compound  symmetry  theory  result
Ba3Rh3Sn  Cmcm  r²SCAN  n(Sn 5p) per atom summed over filled states 3.1; EF-referenced center of mass of the occupied Sn 5p partial DOS -2.59 eV
Ba₄CuGa₄  P4₂/nmc  r²SCAN  n(Ga 4p) per atom summed over filled states 2.7; EF-referenced center of mass of the occupied Ga 4p partial DOS -2.00 eV
Eu₃Mg₅Si₅  Pnma  r²SCAN  n(Eu 5d) per atom summed over filled states 1.9; EF-referenced center of mass of the occupied Eu 5d partial DOS -3.15 eV; n(Eu 4f) per atom summed over filled states 6.9; EF-referenced center of mass of the occupied Eu 4f partial DOS -0.46 eV; n(Si 3p) per atom summed over filled states 3.6; EF-referenced center of mass of the occupied Si 3p partial DOS -2.76 eV
Zr2PdGa  Amm2  r²SCAN  n(Zr 4d) per atom summed over filled states 2.9; EF-referenced center of mass of the occupied Zr 4d partial DOS -1.92 eV; n(Pd 4d) per atom summed over filled states 9.1; EF-referenced center of mass of the occupied Pd 4d partial DOS -3.92 eV; n(Ga 4s) per atom summed over filled states 1.2; EF-referenced center of mass of the occupied Ga 4s partial DOS -6.72 eV
NaC₃H₂O₃N₃·H₂O  P-1  r2SCAN+rVV10  n(H 1s) per atom summed over filled states 0.4; occupied H 1s band center relative to the valence band maximum -6.87 eV
HfPd₂Cu  Pmmn  r²SCAN  n(Hf 5d) per atom summed over filled states 2.9; EF-referenced center of mass of the occupied Hf 5d partial DOS -2.98 eV; n(Pd 4d) per atom summed over filled states 9.2; EF-referenced center of mass of the occupied Pd 4d partial DOS -3.59 eV; n(Cu 3d) per atom summed over filled states 9.7; EF-referenced center of mass of the occupied Cu 3d partial DOS -3.03 eV
Rb₂CeP₂S₇  C2  r2SCAN+rVV10  n(S 3p) per atom summed over filled states 4.7; occupied S 3p band center relative to the valence band maximum -3.19 eV
BaCaCr₂O₈  P-3m1  r²SCAN  n(Ba 5p) per atom summed over filled states 5.9; occupied Ba 5p band center relative to the valence band maximum -10.18 eV; n(Cr 3d) per atom summed over filled states 3.9; occupied Cr 3d band center relative to the valence band maximum -3.58 eV; n(O 2p) per atom summed over filled states 4.8; occupied O 2p band center relative to the valence band maximum -1.99 eV
CaCoSi₃  Cmmm  r²SCAN  n(Co 3d) per atom summed over filled states 8.1; EF-referenced center of mass of the occupied Co 3d partial DOS -1.91 eV; n(Si 3p) per atom summed over filled states 3.0; EF-referenced center of mass of the occupied Si 3p partial DOS -3.38 eV
C₉H₁₁ClFNPd  P-1  r2SCAN+rVV10  n(C 2p) per atom summed over filled states 2.9; occupied C 2p band center relative to the valence band maximum -5.13 eV; n(Cl 3p) per atom summed over filled states 5.5; occupied Cl 3p band center relative to the valence band maximum -2.79 eV; n(F 2p) per atom summed over filled states 5.3; occupied F 2p band center relative to the valence band maximum -6.27 eV
LaHTe  P-6m2  r²SCAN  n(La 5d) per atom summed over filled states 2.0; n(La 4f) per atom summed over filled states 0.2; occupied La 4f band center relative to the valence band maximum -0.92 eV; n(H 1s) per atom summed over filled states 1.2; occupied H 1s band center relative to the valence band maximum -2.08 eV; n(Te 5s) per atom summed over filled states 1.7
Sr₃Os₂O₁₀  C2/m  r²SCAN  n(Os 5d) per atom summed over filled states 4.8; occupied Os 5d band center relative to the valence band maximum -6.18 eV; n(O 2p) per atom summed over filled states 4.9; occupied O 2p band center relative to the valence band maximum -3.20 eV
C₂₀H₁₄I₂N₄O₂  P-1  r2SCAN+rVV10  n(N 2p) per atom summed over filled states 3.6; occupied N 2p band center relative to the valence band maximum -4.85 eV; n(I 5p) per atom summed over filled states 4.7; occupied I 5p band center relative to the valence band maximum -2.49 eV
Bi2AlTe2BrCl4  C2/c  r2SCAN+rVV10  n(Bi 6s) per atom summed over filled states 1.9; occupied Bi 6s band center relative to the valence band maximum -10.32 eV; n(Bi 6p) per atom summed over filled states 2.4; n(Al 3p) per atom summed over filled states 1.5; n(Te 5s) per atom summed over filled states 1.9; occupied Te 5s band center relative to the valence band maximum -10.26 eV
RbRhF4  C2/c  r²SCAN  n(Rb 4p) per atom summed over filled states 6.0; occupied Rb 4p band center relative to the valence band maximum -9.16 eV; n(Rh 4d) per atom summed over filled states 7.0; occupied Rh 4d band center relative to the valence band maximum -2.04 eV; n(F 2p) per atom summed over filled states 5.6; occupied F 2p band center relative to the valence band maximum -4.32 eV
BaSrZn2Bi4  I4mm  r2SCAN+rVV10  n(Ba 5p) per atom summed over filled states 6.0; EF-referenced center of mass of the occupied Ba 5p partial DOS -13.89 eV; n(Zn 3d) per atom summed over filled states 10; EF-referenced center of mass of the occupied Zn 3d partial DOS -7.69 eV; n(Bi 6s) per atom summed over filled states 1.9; EF-referenced center of mass of the occupied Bi 6s partial DOS -10.83 eV